Simulation summary

1. Cd4ZnSe5 in R3m: r2SCAN+rVV10 and r2SCAN elastic constant (C11) 80.2 GPa, elastic constant (C12) 43.4 GPa, elastic constant (C13) 40.9 GPa, elastic constant (C33) 93.1 GPa, elastic constant (C44) 13.4 GPa, elastic constant (C14) -6.5 GPa
2. O19Sb6Sr4 in #197: r2SCAN elastic constant (C11) 207 GPa, elastic constant (C12) 37.0 GPa, elastic constant (C44) 34.2 GPa
3. Au2BaSe4Sn in #20: r2SCAN+rVV10 and r2SCAN elastic constant (C11) 75.0 GPa, elastic constant (C12) 31.5 GPa, elastic constant (C13) 32.2 GPa, elastic constant (C22) 41.3 GPa, elastic constant (C23) 19.3 GPa, elastic constant (C33) 44.3 GPa
4. In2S5 in #9: r2SCAN+rVV10 and r2SCAN elastic constant (C46) -1.3 GPa
5. LiO4Rb2V in #36: r2SCAN elastic constant (C11) 84.6 GPa, elastic constant (C12) 20.6 GPa, elastic constant (C13) 17.8 GPa, elastic constant (C22) 53.5 GPa, elastic constant (C23) 27.7 GPa, elastic constant (C33) 75.4 GPa
6. BeTe4Zn3 in #121: r2SCAN+rVV10 and r2SCAN elastic constant (C11) 80.1 GPa, elastic constant (C12) 41.9 GPa, elastic constant (C13) 41.9 GPa, elastic constant (C33) 79.4 GPa, elastic constant (C44) 37.7 GPa, elastic constant (C66) 37.9 GPa
7. KVO2(SO4) in P212121: r2SCAN elastic constant (C11) 53.9 GPa, elastic constant (C12) 12.8 GPa, elastic constant (C13) 27.5 GPa, elastic constant (C22) 35.6 GPa, elastic constant (C23) 25.8 GPa, elastic constant (C33) 57.6 GPa
8. monoclinic Cu2SiS3 in Cc: r2SCAN elastic constant (C44) 34.9 GPa, elastic constant (C55) 32.8 GPa, elastic constant (C66) 42.8 GPa, elastic constant (C15) 12.7 GPa, elastic constant (C25) -14.3 GPa, elastic constant (C35) -1.1 GPa
9. K2O8P2V in #100: r2SCAN+U and HSE06 elastic constant (C11) 174 GPa, elastic constant (C12) 67.6 GPa, elastic constant (C13) 22.9 GPa, elastic constant (C33) 46.8 GPa, elastic constant (C44) 19.0 GPa, elastic constant (C66) 62.3 GPa
10. Ba2GaS5Sc in #36: r2SCAN+rVV10 and r2SCAN elastic constant (C11) 108 GPa, elastic constant (C12) 29.2 GPa, elastic constant (C13) 35.2 GPa, elastic constant (C22) 66.0 GPa, elastic constant (C23) 39.6 GPa, elastic constant (C33) 71.0 GPa
11. Al4Gd4O11 in #6: r2SCAN and PBEsol elastic constant (C44) 138 GPa, elastic constant (C55) 95.4 GPa, elastic constant (C66) 133 GPa, elastic constant (C15) -4.6 GPa, elastic constant (C25) -3.7 GPa, elastic constant (C35) -0.2 GPa
12. MnS2Se2TiV in #8: r2SCAN and PBEsol+U elastic constant (C46) -7.9 GPa
13. LuO19Ta7 in #188: r2SCAN elastic constant (C11) 293 GPa, elastic constant (C12) 238 GPa, elastic constant (C13) 98.0 GPa, elastic constant (C33) 376 GPa, elastic constant (C44) 75.0 GPa
14. ordered Mg0.5Zn0.5SiP2 in #82: r2SCAN elastic constant (C11) 132 GPa, elastic constant (C12) 59.3 GPa, elastic constant (C13) 67.6 GPa, elastic constant (C33) 120 GPa, elastic constant (C44) 63.0 GPa, elastic constant (C66) 57.2 GPa
15. ordered InSe0.75S0.25 in #186: r2SCAN+rVV10 and r2SCAN elastic constant (C11) 72.9 GPa, elastic constant (C12) 25.2 GPa, elastic constant (C13) 13.0 GPa, elastic constant (C33) 33.9 GPa, elastic constant (C44) 9.7 GPa
16. sillenite bismuth silicon oxide: r2SCAN elastic constant (C11) 131 GPa, elastic constant (C12) 31.0 GPa, elastic constant (C44) 22.9 GPa [measured: C11 129 GPa (sillenite), C12 29.4 GPa (sillenite), C44 24.7 GPa (cubic, single crystal, 298 K)]